Compound & Theory & Remark & BDE(0 K) [eV] \\
\hline
the gas-phase dissociation MoCpMe(CO) → MoCpMe + CO & B2GP-PLYP-D3(BJ)//ωB97X-D3(BJ) & not checked against measurements; a ground state's spin is unsure & 1.67 \\
gas-phase TiI$_{2}$ fragmenting into TiI and atomic iodine & r2SCAN-D4//ωB97X-D3(BJ) & not checked against measurements & 3.57 \\
gas-phase WH$_{2}$F fragmenting into WH$_{2}$ and atomic fluorine & CCSD(T)//ωB97X-D3(BJ) & not checked against measurements & 5.79 \\
gas-phase dissociation InMe(OH) → In(OH) + CH3 & B2GP-PLYP-D3(BJ)//ωB97X-D3(BJ) & not checked against measurements & 0.55 \\
gas-phase dissociation Sb(OEt)2 → Sb(OEt) + OEt & r2SCAN-D4//ωB97X-D3(BJ) & not checked against measurements; a structure keeps a stray imaginary mode & 2.68 \\
gas-phase dissociation GaPhCl2 → GaCl2 + Ph & PBE0-D3(BJ)//ωB97X-D3(BJ) & not checked against measurements & 3.55 \\
the gas-phase dissociation Au(PMe3) → Au + PMe3 & B2GP-PLYP-D3(BJ)//ωB97X-D3(BJ) & not checked against measurements & 1.48 \\
gas-phase CH$_{2}$I$_{2}$ fragmenting into CH$_{2}$I and atomic iodine & CCSD(T)//ωB97X-D3(BJ) & not checked against measurements & 2.11 \\